## Ti2ZnAl3, (100) film, about 8 Å thick (on the ordered crystal's own axes)
HSE06 results
work function: 4.21 eV

## TaVMoC2 (space group R3m), (11-20) surface, 7.6 Å film
r2SCAN results
work function: 3.88 eV

## AuSn4Sb2 (space group C2/m, No. 12), (100) surface, 5.9 Å thick layer
PBEsol results
remark: doubtful
work function: 4.31 eV

## LaAg2Si2 (space group I4/mmm), (100) surface, 6.4 Å film
HSEsol results
work function: 3.89 eV

## TiAu4 (space group I4/m, No. 87), (101) surface, 16.9 Å thick layer
r2SCAN results
work function: 5.07 eV

## Sc2Pd2Ge3 (space group Cmcm, No. 63), (110) surface, 7.8 Å thick layer
HSE06 results
work function: 3.52 eV

## Ca5Ag4Zn (space group P4/mmm), (101) surface, 14.3 Å film
r2SCAN results
work function: 3.22 eV

## BaPdAg2 (space group R-3m, No. 166), (11-20) surface, 6.9 Å thick layer
LDA results
work function: 3.32 eV

## Ge9C (space group R3m, No. 160), (11-20) surface, 7.8 Å thick layer
vdW-DF3-opt2 results
work function: 4.71 eV

## Mn2FeGe (space group F-43m), (110) surface, 4.0 Å film
HSE06 results
remark: doubtful
work function: 4.08 eV

## elemental silver, (311) surface, 12.2 Å thick layer
HISS results
work function: 4.09 eV
experiment: Ag (Fm-3m): work function = 4.64 eV

## La2Ni2In (space group P4/mbm), (100) surface, 3.8 Å film
WC results
work function: 1.68 eV

## VMn3Te8, neutral antisite vanadium on the Te sublattice (next to 3 Mn) in a sheet, calculated in a cell of 36 atoms
r2SCAN results
work function: 4.91 eV

## Ti5Sb3, thin (101)-oriented layer, t ≈ 7 Å, outermost Ti atoms replaced with Nb
LDA results
work function: 3.96 eV

## HfAuN, thin (010)-oriented layer, ca. 10 Å thick, in the ordered crystal's own setting, outermost Au sites occupied by Cu
PBEsol results
work function: 3.57 eV

## CaCo2Sn2 (space group I4/mmm, No. 139), (100) surface, 4.2 Å thick layer
r2SCAN results
work function: 3.97 eV